Calculated properties

Hg4Hf5N4 (space group R-3m) was studied in r2SCAN, where its formation energy from the elements equals -1.15 eV atom⁻¹.
Within HSE06+D3, Hg2SO3F4 (space group P21/c) is found to have a formation energy from the elements of -1.40 eV atom⁻¹.
KAuIn2S4 (space group P-3m1) was studied in r2SCAN+rVV10, where its formation energy from the elements equals -0.83 eV atom⁻¹.
Bi3SbS6 (space group P21/m) was studied in r2SCAN+D4, where its formation energy from the elements equals -0.40 eV atom⁻¹.